First-principles data

1. non-crystalline In-Ga oxide of metal composition In:Ga = 1:1, O atom (bonded to 1 In and 2 Ga; to 2 In and 2 Ga without the defect; 3.15 Å from the defect) at interstitial H (charge +1; as a hydroxyl; nearest metals Ga at 2.3 Å, Ga at 2.5 Å, In at 2.7 Å, In at 2.8 Å and Ga at 3.3 Å): r2SCAN (remark: such values missed their lab check; a learned potential made the glass; includes a lasting rearrangement of the glass) ¹⁷O quadrupole coupling constant (C_Q) -5.11 MHz, electric field gradient asymmetry parameter 0.61
2. amorphous Ga-Zn oxide (Ga:Zn = 1:5), O atom (bonded to 2 Ga and 1 Zn; 3.28 Å from the defect) at an O vacancy holding one H (charge +1; as H on metal; the missing O was bonded to 1 Ga and 3 Zn; nearest metals Ga at 1.8 Å, Zn at 2.1 Å, Zn at 2.6 Å, Zn at 2.8 Å and Ga at 3.2 Å): LAK on r2SCAN geometries (remark: such values missed their lab check; a learned potential made the glass; the sign means little, as η is near 1) ¹⁷O quadrupole coupling constant (C_Q) -4.62 MHz
3. amorphous In-Ga-Zn-O (In:Ga:Zn = 1:1:4), O atom (bonded to 1 In, 1 Ga and 1 Zn; 3.31 Å from the defect) at an O vacancy holding two H (charge +2; as one H on metal and a hydroxyl; the missing O was bonded to 2 In and 2 Zn; nearest metals In at 1.9 Å, Zn at 2.1 Å, Zn at 2.2 Å, Ga at 3.1 Å and In at 3.2 Å): LAK on r2SCAN geometries (remark: such values missed their lab check; a learned potential made the glass) ¹⁷O quadrupole coupling constant (C_Q) 2.33 MHz
4. amorphous In-Ga-Zn oxide (In:Ga:Zn = 1:4:1), O atom (bonded to 2 In and 1 Ga; 3.14 Å from the defect) at interstitial H (charge -1; as a hydroxyl; nearest metals Ga at 2.4 Å, Zn at 2.4 Å, Ga at 2.5 Å, Ga at 2.5 Å and In at 2.8 Å): HSE06 on r2SCAN geometries (remark: such values missed their lab check; a learned potential made the glass; metals trap two of the electrons, and in HSE06 such forms are almost never as stable as charge +1) ¹⁷O quadrupole coupling constant (C_Q) 5.27 MHz